Calculated properties

Within transition-state theory on HSE06-D3(BJ)//r2SCAN+rVV10 with a CCSD(T) cluster correction, the reaction N-H* + BEt3 → N-BEt2* + C2H6 (first ligand exchange) on (0001) surface of β-Si3N4 covered with NH2 (6.0 nm⁻²) and NH (6.0 nm⁻²) (A_cell = 1.50 nm²) (remark: r2SCAN+rVV10 missed its lab check on barriers) is found to have a log10 of the first-order rate constant in s⁻¹ for barrier crossing from the adsorbed state at 100 °C of -8.8, a log10 of the first-order rate constant in s⁻¹ for barrier crossing from the adsorbed state at 200 °C of -4.1, a log10 of the first-order rate constant in s⁻¹ for barrier crossing from the adsorbed state at 300 °C of -1.1 and a log10 of the first-order rate constant in s⁻¹ for barrier crossing from the adsorbed state at 400 °C of 1.1. The reaction O-H* + O-Mg(C5H5)* → (O)2Mg* + CpH (later ligand exchange; following O-H* + MgCp2 → O-Mg(C5H5)* + CpH; the grafted Mg is bonded to one O and one OH of the surface) on low-cristobalite SiO2(101) carrying 4.9 single (Q³) SiOH groups per 100 Å² (A_cell = 1.63 nm²) was studied in transition-state theory on HSE06-D3(BJ)//r2SCAN+rVV10 (remark: r2SCAN+rVV10 missed its lab check on barriers; a lower path may exist; may be largely strain; the products lie above the transition state), where its common logarithm of the barrier-crossing rate coefficient in s⁻¹ at 100 °C equals 9.4, its common logarithm of the barrier-crossing rate coefficient in s⁻¹ at 200 °C equals 10.1, its common logarithm of the barrier-crossing rate coefficient in s⁻¹ at 300 °C equals 10.5 and its common logarithm of the barrier-crossing rate coefficient in s⁻¹ at 400 °C equals 10.9. Within transition-state theory on RPBE//r2SCAN+rVV10, the reaction AsH* → As* + H* (decomposition of an adsorbed fragment; the group's H moves to a surface Ge atom that is two bonds from its site) bridging the two atoms of one dimer (Ge and Ge) on clean Ge(001)-(2×1) apart from the reaction site (in-plane supercell area 2.56 nm²) (remark: r2SCAN+rVV10 missed its lab check on barriers) is found to have a base-10 logarithm of the barrier-crossing rate constant in s⁻¹ at 300 °C of 3.9, a base-10 logarithm of the barrier-crossing rate constant in s⁻¹ at 400 °C of 5.2 and a base-10 logarithm of the barrier-crossing rate constant in s⁻¹ at 500 °C of 6.2. Within transition-state theory on rev-vdW-DF2//r2SCAN+rVV10, the reaction Ge2H6(g) → GeH3* + GeH3* (dissociative adsorption; the two halves go to facing atoms of two dimer rows) at whichever two nearby dimer atoms give the lowest path (bare Si and bare Si) on clean Si(001)-(2×1) under +1.5% biaxial strain (in-plane supercell area 2.44 nm²) (remark: r2SCAN+rVV10 missed its lab check on barriers; a barrierless path may exist; a spin crossing wasn't calculated; the path was followed in a higher electronic state) is found to have a log₁₀ of the first-order rate constant for reaction from the adsorbed state, in s⁻¹, at 800 °C of 9.9 and a log₁₀ of the first-order rate constant for reaction from the adsorbed state, in s⁻¹, at 1000 °C of 10.4. Within transition-state theory on HSE06-D3(BJ)//r2SCAN+rVV10, the reaction F* + H* → HF(g) (recombinative desorption) at two top atoms that face each other across a trough (Si-F and Ge-H) on Si(110) surface with its remaining dangling bonds terminated by H (in-plane supercell area 1.25 nm²) (remark: r2SCAN+rVV10 missed its lab check on barriers; the products lie above the transition state; the saddle may be that of another motion) is found to have a base-10 logarithm of the barrier-crossing rate constant in s⁻¹ at 400 °C of -7.3, a base-10 logarithm of the barrier-crossing rate constant in s⁻¹ at 600 °C of -2.4, a base-10 logarithm of the barrier-crossing rate constant in s⁻¹ at 800 °C of 0.6 and a base-10 logarithm of the barrier-crossing rate constant in s⁻¹ at 1000 °C of 2.7.